First-principles data

rev-vdW-DF2 run on (100) RhSiTi surface in No. 62, 9.3 Å slab (remark: doubtful: it includes the strain energy of another functional's geometry) finished: surface energy = 2.6 J/m2